## NOF3 (Pnma)
HSE06+D3 results
formation enthalpy: -0.51 eV/atom